Calculated properties

With PBE+D3(BJ), we obtain for HfZrS<sub>2</sub>Se<sub>2</sub> (P3m1) a lattice constant a of 3.673 Å, a c-axis lattice parameter of 11.80 Å, a D<sub>calc</sub> of 5.925 g/cm3, a mean nearest-neighbour (NN) spacing of 2.589 Å, a shortest bond length from Zr to its first coordination sphere of 2.548 Å and a largest Zr–ligand distance in the first coordination shell of 2.689 Å. With GGA-PBEsol, we obtain for Sc2InAlN4 (R-3m) (-1.2% biaxial strain in the (0001) plane) a lattice constant a of 3.107 Å, a c-axis lattice parameter of 30.54 Å, a D<sub>calc</sub> of 5.614 g/cm3, a mean nearest-neighbour (NN) spacing of 2.175 Å, a shortest bond length from N to its first coordination sphere of 2.117 Å and a largest N–ligand distance in the first coordination shell of 2.274 Å. Calculations on indium aluminum oxide (InAlO<sub>3</sub>) (Cm) (constrained to the GaAlO<sub>3</sub> lattice) with GGA-PBE yield a theoretical E<sub>g</sub> (direct) of 2.201 eV. With MACE-MPA-0 (machine-learned potential), we obtain for TiHf<sub>2</sub>C<sub>2</sub>N (I4mm) an elastic stiffness coefficient c<sub>44</sub> of 173.9 GPa, a ν<sub>H</sub> of 0.216, a polycrystalline longitudinal elastic wave velocity v<sub>l</sub> of 7.080 km s⁻¹, a transverse sound velocity v<sub>t</sub> of the polycrystalline aggregate of 4.262 km s⁻¹ and a θ<sub>D</sub>^el of 620.9 K. Calculations on Ge5Si (Imm2) (+0.75% biaxial strain in the (001) plane) with LDA yield a directionally averaged hole effective mass (harmonic mean) of 0.087 m0, a strain energy E<sub>s</sub> of 1.076 meV/atom and a ⟨σ<sub>∥</sub>⟩ (tension positive) of 1.074 GPa. Calculations on cubic PbTiO<sub>3</sub> with BLYP yield a lowest zone-center optical phonon frequency (negative if imaginary) of -212.1 cm-1. With GGA-PBEsol, we obtain for Mg2SbCl (R3m) a D<sub>calc</sub> of 3.380 g/cm3, a mean nearest-neighbour (NN) spacing of 2.630 Å, a lattice constant a of 4.768 Å, a c-axis lattice parameter of 15.40 Å and a ⟨d<sub>NN</sub>⟩ (Sb site, 4-fold coordination) of 2.792 Å. Calculations on Ga3AlAs4 (Cm) with MACE-MPA-0 (machine-learned potential) (remark: without LO-TO splitting) yield a highest optical phonon frequency at Γ of 332 cm-1.